a-HfO2 with 6.7 OH per nm², modified by swapping OH for F at 3.3 per nm², recoil ejection of F from the surface, PKA: F with 2 F–Hf bonds to the surface, depth from topmost atom: 1.93 Å, direction: outward normal, cell: 1.19 nm², temperature: 0 K / DFT-r2SCAN (remark: a learned potential made the glass) / average F-Hf bond length to the surface before the kick 2.09 Å / Bader charge on the kicked F atom before the kick -0.76 e / mean Bader charge ⟨q_Hf⟩ of its bonding partners before the recoil 2.68 e